First-principles data

Calculations on the surface reaction Ti(CH3)Cl2(a) → TiCl2(a) + CH3(a) over Al-terminated TiAl(110) (γ phase) with r2SCAN+rVV10//rev-vdW-DF2 (remark: the same calculation in rev-vdW-DF2 missed its lab check; the energy of spin polarization is rev-vdW-DF2's; the saddle has no imaginary mode on a rigid slab; the saddle is mainly another motion than the bond's breaking; the slab's lower magnetic state isn't used) yield an activation barrier from the adsorbed reactant of 0.72 eV. With r²SCAN, we obtain for an In atom (neighbours O at 2.04, 2.07, 2.11, 2.17 and 2.56 Å; nearest metal Ga at 3.22 Å; 2.47 Å from the defect) at an O vacancy (charge +2; the missing O was bonded to 3 In; nearest metals In at 2.1 Å, In at 2.4 Å, In at 2.5 Å, Ga at 3.1 Å and Zn at 3.5 Å) in amorphous multicomponent oxide with In, Ga and Zn cations in a mole ratio of 5:1:3 (remark: not checked against measurements; a learned potential made the glass; without the cell's charged background, about 0.2 eV higher per unit of positive charge; with the core hole its sign may differ) an initial-state In 1s binding-energy shift (relative to its element's mean in the defect-free film) of 0.37 eV and an initial-state In 1s binding-energy shift (relative to the same atom without the defect) of 0.89 eV.